{"formula": "C(001)-(2×1):H", "case": "neutral Sn atom on C's site, 1.01 nm² surface cell", "xc": "ωB97M-V//r2SCAN+rVV10", "remark": "r2SCAN+rVV10 missed its lab check; includes a rearrangement of the surface", "segregation energy from the ninth atomic layer to the sixth atomic layer (negative if favourable) [eV]": -0.10}